Simulation summary

Compound & Space group & System & Functional & Remark & Result & expt. \\
\hline
vacancy of Se in free-standing monolayer PdSe2 (pentagonal) & - & - & r²SCAN+rVV10 + spin-orbit coupling & such values missed their lab check & transition level above valence band (+1/0) -0.29 eV; transition level below conduction band (+1/0) 1.89 eV; transition level relative to the vacuum level (+1/0) -5.90 eV; transition level above valence band (0/-1) 1.53 eV; transition level below conduction band (0/-1) 0.07 eV; transition level relative to the vacuum level (0/-1) -4.08 eV & - \\
Al on Hf's site in free-standing monolayer 1T-HfS2 & - & - & rev-vdW-DF2 & depends on the cell's size; a carrier spreads over the cell; one charge is never the lowest in HSE06 (negative U); such values missed their lab check & transition level above valence band (+1/0) -0.47 eV; transition level below conduction band (+1/0) 1.69 eV; transition level relative to the vacuum level (+1/0) -6.99 eV; transition level above valence band (0/-1) 0.22 eV; transition level below conduction band (0/-1) 1.00 eV; transition level relative to the vacuum level (0/-1) -6.30 eV & - \\
normal spinel MgAl2O4 & - & point defect N_{O} & hybrid DFT (HSE06) & the host's gap may be too narrow; not checked against measurements & transition level above valence band (0/-1) 2.72 eV; transition level below conduction band (0/-1) 4.46 eV & - \\
an extra Cu atom in amorphous HfSiO4 & - & mean over cells' lowest sites & r²SCAN+rVV10 on r²SCAN geometries & not checked against measurements; a learned potential made the glass; a charge between them is left out, as it didn't stay on the guest & transition level above valence band (+1/-1) 3.61 eV & - \\
wurtzite AlN & P63mc & H_{i}–H_{i} complex, in its lowest form at each charge & DFT (r2SCAN) & the pair may not be bound; not checked against measurements & transition level above valence band (+2/0) 1.68 eV; pressure coefficient of the transition level's height above the valence band (+2/0) -15 meV/GPa; pressure coefficient of the transition level's depth below the conduction band (+2/0) 57 meV/GPa & - \\
monoclinic ZrO2 & - & H_{i}–C_{O} complex, in its lowest form at each charge & hybrid DFT (HSE06) & its two charges lie on unlike sites or axes; not checked against measurements & transition level above valence band (+1/-1) 2.95 eV; pressure coefficient of the transition level's height above the valence band (+1/-1) 13 meV/GPa; pressure coefficient of the transition level's depth below the conduction band (+1/-1) -17 meV/GPa & - \\
bixbyite In2O3 & Ia-3 & interstitial Fe & r²SCAN with HSE06 band edges & a lower state may be missing; less sure for a partly filled d or f shell; a charge may not be stable; an unsure finite-size correction; the carriers may be the host's own; the host's gap may be too narrow & transition level above valence band (+4/+3) 0.29 eV; transition level below conduction band (+4/+3) 2.31 eV & - \\
α-Al2O3 & R-3c & point defect Cr_{Al}, net spin 2 μB at charge +1 and 3 μB at charge 0 & HISS & this method missed its lab check & transition level above valence band (+1/0) 1.67 eV; transition level below conduction band (+1/0) 7.78 eV & - \\
Sn_W with an adjacent Se vacancy in freestanding single-layer 2H-WSe2 & - & - & dielectric-dependent range-separated hybrid r²SCAN & such values missed their lab check & transition level above valence band (-1/-2) 2.22 eV; transition level below conduction band (-1/-2) 0.36 eV; transition level relative to the vacuum level (-1/-2) -3.55 eV & - \\
wurtzite GaN & P63mc & point defect Cr_{Ga}, in its lowest form at each charge & hybrid DFT (HSE06) & not checked against measurements & transition level above valence band (+1/0) 2.04 eV; pressure coefficient of the transition level's height above the valence band (+1/0) 12 meV/GPa; pressure coefficient of the transition level's depth below the conduction band (+1/0) 26 meV/GPa & - \\
α-GeTe & R3m & point defect In_{Ge} & hybrid DFT (HSE06) & spin-orbit coupling matters here, and is left out; may be too deep; this method missed its lab check & transition level above valence band (0/-1) 0.18 eV; transition level below conduction band (0/-1) 0.55 eV & - \\
α-AlF3 & - & point defect B_{i} & r²SCAN with HSE06 band edges & a lower state may be missing; an unsure finite-size correction; the host's gap may be too narrow & transition level above valence band (+3/+1) 5.07 eV; transition level below conduction band (+3/+1) 5.45 eV & - \\
HfSiO4 & I41/amd & point defect C_{O} & r²SCAN with HSE06 band edges & the host's gap may be too narrow & transition level above valence band (0/-1) 3.58 eV; transition level below conduction band (0/-1) 3.67 eV; transition level above valence band (-1/-2) 4.66 eV; transition level below conduction band (-1/-2) 2.58 eV & - \\
rutile TiO2 & - & point defect Ta_{i} & hybrid DFT (HSE06) & a lower state may be missing; spin-orbit coupling matters here, and is left out; a less sure level; less sure for a partly filled d or f shell; an unsure finite-size correction; the host's gap is unsure; the guest may have taken a host atom's site; this method missed its lab check & transition level above valence band (+5/+4) 3.12 eV; transition level below conduction band (+5/+4) 0.29 eV & - \\
cubic BAs & F-43m & point defect Fe_{B} & hybrid DFT (HSE06) & less sure for a partly filled d or f shell; this method missed its lab check & transition level above valence band (+1/0) 0.26 eV; transition level below conduction band (+1/0) 1.57 eV; transition level above valence band (0/-1) 0.88 eV; transition level below conduction band (0/-1) 0.94 eV & - \\
3C-SiC & F-43m & Be on C's site & r²SCAN with HSE06 band edges & - & transition level above valence band (+1/0) 1.33 eV; transition level below conduction band (+1/0) 0.89 eV; transition level above valence band (0/-1) 1.86 eV; transition level below conduction band (0/-1) 0.37 eV & SiC (6H, P63mc): defect level above the valence band = 320 meV (for Be, 280 to 420 K, acceptor, photoluminescence), defect level above the valence band = 0.32 eV (for Be, acceptor) \\